Simulation summary

HSE06 run on Ge5SeS4 in C2/m, No. 12 finished: calculated bandgap = 0.14 eV
r2SCAN shifted to the HSE06 gap run on lanthanum lutetium sulfide (LaLu3S6) in P21/m, No. 11 finished: RI at 589 nm (vibration direction 9° from a) = 2.66, b-axis refractive index at 589 nm = 2.69, refractive index at 589 nm approximately along c* = 2.69
r2SCAN run on intermetallic Nb6SnBi in Pm-3, No. 200 finished: unscreened Drude plasma energy = 2.93 eV, lowest bulk plasmon energy = 19.39 eV, opaque-surface solar absorptance α_sol = 40 %, T_lum (film thickness 10 nm) = 16 %, mean ε2 over 800–2500 nm (interband only, no Drude term) = 45
r2SCAN run on scandium tin molybdenum oxide (ScSnMoO6) in P42nm, No. 102, 119Sn nuclear gamma resonance (NGR) spectrum finished: Sn Mössbauer isomer shift with respect to CaSnO3 or SnO2 = 0.23 mm/s, QS(Sn) = -0.63 mm/s, Vzz(Sn) = 7.16 ×10²¹ V/m², Sn-site field-gradient asymmetry parameter = 0.60
r2SCAN+rVV10 run on promethium uranium sulfide (Pm6US12) in R-3, No. 148 finished: mean atomic volume = 25.6 A^3/atom
r2SCAN run on magnesium iron germanide (MgFe6Ge6) in P6/mmm, No. 191 finished: n(Fe 3d) per atom summed over filled states = 6.8, occupied Fe 3d band center relative to the Fermi level = -2.95 eV, n(Ge 4s) per atom summed over filled states = 1.5, occupied Ge 4s band center relative to the Fermi level = -9.36 eV, n(Ge 4p) per atom summed over filled states = 3.1, occupied Ge 4p band center relative to the Fermi level = -4.19 eV
r2SCAN run on barium nickel platinum phosphide (Ba2NiPt6P) in R-3m, No. 166 finished: Ba-5d N(EF) per eV per Ba atom = 0.16, Ni-3d N(EF) per eV per Ni atom = 0.96, Pt-5d N(EF) per eV per Pt atom = 0.37, P-3p N(EF) per eV per P atom = 0.22
r2SCAN run on Ag2TcO2F4 in C2/m, No. 12 finished: nearest-neighbour Tc–O distance = 1.77 Å, nearest-neighbour Tc–F distance = 1.95 Å, nearest-neighbour Ag–O distance = 2.29 Å